Calculated properties

Formula & System & Theory & Remark & Result \\
\hline
gaseous Bi(OtBu) & name: (tert-butoxo)bismuth & ωB97M-V//ωB97X-D3(BJ) & - & ground state multiplicity M 3 \\
gaseous AlH2(NMe3)⁻ & anion of: dihydrido(trimethylamine)aluminium & ωB97M-V//ωB97X-D3(BJ) & - & ground state multiplicity M 1 \\
gaseous MnOCl⁻ & anion of: chlorooxomanganese & ωB97M-V//ωB97X-D3(BJ) & - & ground state multiplicity M 6 \\
gaseous ReBr5⁻ & anion of: rhenium pentabromide & ωB97M-V//ωB97X-D3(BJ) & - & ground state multiplicity M 4 \\
gaseous CoCp(C4H6) & C4H6: butadiene & ωB97M-V//PBE0-D3(BJ) & - & electronic ground-state spin multiplicity 1 \\
gaseous HfCl3(NH3)⁺ & cation of: amminetrichlorohafnium & ωB97M-V//ωB97X-D3(BJ) & - & ground state multiplicity M 1 \\
gaseous AlEtCl⁻ & anion of: chloro(ethyl)aluminium & ωB97M-V//ωB97X-D3(BJ) & - & ground state multiplicity M 1 \\
gaseous Cr(OH)⁺ & cation of: hydroxochromium & ωB97M-V//ωB97X-D3(BJ) & - & ground state multiplicity M 5 \\
gaseous W(CO)4(OH2)⁺ & cation of: aquatetracarbonyltungsten & ωB97M-V//ωB97X-D3(BJ) & - & ground state multiplicity M 2 \\
gaseous Fe(dmap)2 & dmap: 1-dimethylamino-2-propoxo & ωB97M-V//PBE0-D3(BJ) & a ground state's spin is unsure & electronic ground-state spin multiplicity 5 \\
gaseous Fe(PF3)2⁻ & anion of: bis(trifluorophosphine)iron & ωB97M-V//ωB97X-D3(BJ) & - & ground state multiplicity M 4 \\
gaseous RuH(CO)3 & name: tricarbonylhydridoruthenium & ωB97M-V//ωB97X-D3(BJ) & - & ground state multiplicity M 2 \\
gaseous RuO(C2H5)Cp(CO) & - & ωB97M-V//ωB97X-D3(BJ) & - & multiplicity of the most stable spin state 3 \\
gaseous ZrMeCl & name: chloro(methyl)zirconium & ωB97M-V//ωB97X-D3(BJ) & a ground state's spin is unsure & ground state multiplicity M 3 \\
gaseous Ni(SiH3)(acac) & acac: acetylacetonate & ωB97M-V//ωB97X-D3(BJ) & - & multiplicity of the most stable spin state 3 \\
gaseous GaMe(OH)⁻ & anion of: hydroxo(methyl)gallium & ωB97M-V//ωB97X-D3(BJ) & - & ground state multiplicity M 1 \\